DFT results

TaWTe4 (space group P-6m2, no. 187), neutral Te vacancy (V_Te) (next to 3 Ta), 24-atom supercell, referenced to the pure elements / rev-vdW-DF2 / E_f: 2.37 eV
PtMoSe3Te (space group P3m1, no. 156), neutral Mo vacancy (V_Mo), 24-atom supercell, referenced to the pure elements / DFT (LDA) (remark: doubtful: it includes the strain energy of another functional's geometry) / E_f: 3.43 eV
InFeO3 (space group P6_3/mmc, no. 194), neutral Fe vacancy (V_Fe), 30-atom supercell, referenced to the pure elements / DFT-PBEsol / E_f: 2.00 eV
ScGaS3, neutral Sc vacancy in a sheet, 35-atom cell, from the pure elements / MACE-MPA-0 (machine-learned potential) / E_f: 8.52 eV
Bi3SbTe6, neutral Te vacancy (V_Te) (site 1 of 6) in a sheet, 20-atom supercell, referenced to the pure elements / PBEsol+D3(BJ) (remark: doubtful: it includes the strain energy of another functional's geometry) / E_f: 1.43 eV
Hf2ZrNbO8 (space group Amm2), neutral O vacancy (site 4 of 6), 24-atom cell, from the pure elements / SevenNet-0 (machine-learned potential) / E_f: 5.12 eV
HfTaNbC3 (space group I4mm, no. 107), neutral Nb vacancy (V_Nb), 30-atom supercell, referenced to the pure elements / DFT-PBE / E_f: 4.87 eV
Si2CGe (space group P3m1, no. 156), neutral C-on-Si antisite defect (C_Si) (3-fold site), 36-atom supercell, referenced to the pure elements / DFT-PBEsol (remark: doubtful) / E_f: 3.93 eV